First-principles data

According to PBEsol ΔSCF on r2SCAN+rVV10 geometries, a surface Ru atom (bonded to H, 6 Al and 4 Ru, and to Si of the adsorbate; 0.1 Å above the adsorbate-free surface's top heavy atom; one of 2 alike) beside reacted SiH3Cl (split into SiH (on Ru), 2 × H (on Ru) and Cl (on Al and Ru)) on bare (110) face of RuAl (at a coverage of 1.00/nm²) (remark: its lab check passed, but had no case like this; other products may be lower) has a binding energy offset of the ruthenium 3d5/2 photoemission peak from the substrate's own peak of 0.33 eV.
According to HSE06 hybrid DFT, V_O with 2 N substituting for 2 adjacent O, near the amorphous Al2O3/amorphous InGaZnO4 interface (distance from interface 1 into the amorphous Al2O3: 5.1 Å) (remark: one site in one model; the glass itself may hold the carrier; includes a wider rearrangement of the stack; this method missed its lab check) has a thermodynamic charge-state transition energy (+4/+3) measured from the valence band top of amorphous InGaZnO4 of 0.48 eV and a thermodynamic charge-state transition energy (+3/+2) measured from the valence band top of amorphous InGaZnO4 of 1.88 eV.